DFT results

At the r2SCAN level, Si0.54Y0.26Mg0.2O1.67 glass (remark: a learned potential made the glass) shows a static dielectric constant of 8.216. According to r2SCAN+rVV10, Ge0.48Se0.15S0.37 glass (remark: a learned potential made the glass) has a harmonic heat capacity (500 K) of 0.413 J/(g K) and a harmonic heat capacity (600 K) of 0.417 J/(g K). According to r2SCAN, amorphous Si84Sr16 oxynitride with 74% N (remark: a learned potential made the glass) has a static dielectric constant of 9.095. At the r2SCAN+rVV10 level, As0.26Te0.4Se0.34 glass (remark: a learned potential made the glass; this method failed its lab check; its conductivities tend to be low) shows a Allen-Feldman thermal conductivity (100 K) of 0.127 W/(m K), a Allen-Feldman thermal conductivity (150 K) of 0.131 W/(m K), a Allen-Feldman thermal conductivity (200 K) of 0.133 W/(m K), a Allen-Feldman thermal conductivity (250 K) of 0.134 W/(m K), a Allen-Feldman thermal conductivity (400 K) of 0.135 W/(m K) and a Allen-Feldman thermal conductivity (500 K) of 0.136 W/(m K).